DFT results

We ran DFT (r2SCAN) on CaIrZnGe (space group R3m, no. 160) and found that its bulk modulus B0 is 81 GPa. We ran r²SCAN+rVV10 on LaBi5 (space group Cmmm, no. 65) and found that its imaginary part of the interband dielectric function at 0.5 eV is 90, its imaginary part of the interband dielectric function at 0.75 eV is 90, its imaginary part of the interband dielectric function at 1 eV is 66, its imaginary part of the interband dielectric function at 1.25 eV is 49, its imaginary part of the interband dielectric function at 1.5 eV is 38 and its imaginary part of the interband dielectric function at 2 eV is 25. We ran DFT (r2SCAN) on Hf6RhBi2 (space group P-62m, no. 189) and found that its volume per atom is 21.8 Å3/atom. We ran r²SCAN+rVV10 on Tl2PdBrCl3 (space group Amm2, no. 38) and found that its DOS effective mass md* of the conduction band is 1.0 m_e, its electron effective density of states (Nc) at 300 K is 2.7e+19 per cm³, its energy offset of the second conduction band from the first is 2.80 eV, its hole effective mass mh* is 0.58 m_e, its effective hole mass for density of states calculations is 0.56 m_e and its VB effective density of states at 300 K is 1.1e+19 per cm³. We ran DFT (r2SCAN) on Ba2SnGe (space group P21/m, no. 11) and found that its Ba 5d PDOS at EF (states/eV/Ba atom) is 0.29, its Sn 5s PDOS at EF (states/eV/Sn atom) is 0.021, its Sn 5p PDOS at EF (states/eV/Sn atom) is 0.12, its Ge 4s PDOS at EF (states/eV/Ge atom) is 0.024 and its Ge 4p PDOS at EF (states/eV/Ge atom) is 0.13. When FrS2AtO8 (space group C2/m, no. 12) is calculated with DFT (r2SCAN), the EFG Vzz (At) is -490 ×10²¹ V/m² and the At quadrupolar asymmetry parameter ηQ is 0.07. We ran DFT (r2SCAN) on Mg3PdAu4 (space group P4/mmm, no. 123) and found that its Re(ε) at 633 nm is -15 and its ε″(633 nm) is 10. We ran r²SCAN+rVV10 on PtS4F (space group P-1, no. 2) and found that its effective mass of holes at an angle of 16° to [110] is 0.68 m_e, its effective mass of holes at an angle of 12° to [1−1−1] is 1.5 m_e and its effective mass of holes at an angle of 13° to [101] is 2.6 m_e. We ran DFT (r2SCAN) on NiPt3Ge4 (space group Pm, no. 6) and found that its EFG Vzz (Ni) is -2.29 ×10²¹ V/m², its Ni quadrupolar asymmetry parameter ηQ is 0.09, its magnitude of the Ni quadrupole coupling constant is 8.97 MHz and its maximum nickel nuclear quadrupole resonance (NQR) frequency is 4.49 MHz. When Cs2HgTaBr6 (space group Pmmn, no. 59) is calculated with r²SCAN+rVV10, the average spin moment per Ta atom including induced moments is 1 Bohr magnetons. We ran r²SCAN shifted to the HSE06 gap on PbZnVO4(OH) (space group Pnma) and found that its long-wavelength index of refraction is 2.15, its high-frequency relative permittivity is 4.61, its index of refraction at 589 nm is 2.22, its birefringence in the long-wavelength limit is 0.041, its birefringence at a wavelength of 589 nm is 0.053 and its Abbe number Vd is 22. In the lab, it shows a size of the birefringence of 0.165 (descloizite). When KBeAsO4 (space group I-4) is calculated with DFT (r2SCAN), the volume per atom is 13.9 Å3/atom. When SrSnSe3 (space group Pnma) is calculated with r²SCAN+rVV10, the K/μ is 1.93, the P-wave velocity VP is 3.94 km s⁻¹, the transverse elastic wave velocity vt is 2.18 km s⁻¹, the vm is 2.43 km s⁻¹, the Debye temperature TD is 245 K and the minimum lattice contribution to the thermal conductivity is 0.53 W/(m·K). When LuYO3 (space group Pnma, no. 62) is calculated with DFT (r2SCAN), the O 2p orbital occupancy per atom is 4.9 and the band center ε_2p − E_VBM of occupied O states is -2.05 eV. When VW3Mo8 (space group Immm, no. 71) is calculated with DFT (r2SCAN), the imaginary part of the interband dielectric function at 3 eV is 24 and the imaginary part of the interband dielectric function at 5 eV is 24. We ran DFT (r2SCAN) on Y3AuZn (space group Cmcm, no. 63) and found that its DOS at EF with SOC is 0.66 per eV per atom. We ran r²SCAN+rVV10 on Sn2TeS3 (space group C2/m, no. 12) and found that its me* at 4° from the ab-plane normal is 0.29 m_e, its effective mass of electrons along the crystallographic b axis is 0.53 m_e and its electron m* at 4° relative to the a axis is 0.91 m_e. We ran r²SCAN+rVV10 shifted to the HSE06 gap on LiBa2CuAs2 (space group P-6m2, no. 187) and found that its long-wavelength index of refraction is 3.12, its high-frequency relative permittivity is 9.72, its index of refraction at 589 nm is 4.17, its birefringence in the long-wavelength limit is 0.226, its birefringence at a wavelength of 589 nm is 0.538 and its absorption threshold for vertical transitions at α = 1 μm⁻¹ is 1.36 eV. We ran r²SCAN+rVV10 on BiNb3Te3 (space group P63/m, no. 176) and found that its L* value is 70, its colour parameter a* is 1, its CIELAB b* is 2 and its CIE 1976 a,b chroma is 2. We ran r²SCAN+rVV10 on La4Sb2AsS (space group P2/m, no. 10) and found that its S 3p PDOS at EF (states/eV/S atom) is 0.037. When AlP (space group P42/mnm) is calculated with r²SCAN shifted to the HSE06 gap, the n(E ⊥ c) at 589 nm is 2.86 and the nc(589 nm) is 2.80. In the lab, AlP (zincblende, F-43m) shows a refractive index of 3 (300 K) and a refractive index of 3 (at 500 nm). We ran r²SCAN+U on rutile manganese dioxide and found that its magnetic moment is 0.00 μ_B/atom. We ran DFT (r2SCAN) on La3Pd6Zn2Al (space group P-3m1, no. 164) and found that its NN Pd–Al separation is 2.55 Å, its NN Pd–Zn separation is 2.68 Å and its NN La–Pd separation is 2.95 Å. When V4Ru4Rh5 (space group I4/m, no. 87) is calculated with DFT (r2SCAN), the hyperbolic bandwidth is 0.00 eV and the average imaginary part of the interband relative permittivity (800–2500 nm) is 83.